Li5NCl2 [Immm]
functional: PBEsol+D3(BJ)
volume per atom: 15 Å³/atom

K2ZrTaO6 [Fm-3m], +2.25% biaxial strain in the (001) plane
functional: LDA
volume per atom: 14 Å³/atom

Pb3STe2 [Immm], -1.5% biaxial strain in the (010) plane
functional: PBEsol
volume per atom: 30 Å³/atom

Sn4CoRuCa2 [Amm2], +1.5% biaxial strain in the (001) plane
functional: PBEsol
volume per atom: 22 Å³/atom

CuFeSr2O4 [C2/m], at 4.5 GPa
functional: HSE06
volume per atom: 14 Å³/atom

LuScTa2O8 [P2], +1.5% biaxial strain in the (100) plane
functional: PBEsol
volume per atom: 12 Å³/atom

NiPt2Ta [I4/mmm], +2% uniaxial strain along [001]
functional: MACE-MPA-0 (machine-learned potential)
volume per atom: 15 Å³/atom

Rb2KCs3O6 [Imm2], -1.2% biaxial strain in the (001) plane
functional: SevenNet-l3i5 (machine-learned potential)
volume per atom: 25 Å³/atom

Y2Sb [P4/nmm]
functional: LDA
volume per atom: 26 Å³/atom

W3Ag [Fm-3m]
functional: AM05
volume per atom: 16 Å³/atom

BaGe3Te4 [Pm], +0.75% biaxial strain in the (100) plane
functional: PBEsol
volume per atom: 30 Å³/atom

AlInCaSe4 [I-4], +2% biaxial strain in the (100) plane
functional: SevenNet-l3i5+D3(BJ) (machine-learned potential)
volume per atom: 29 Å³/atom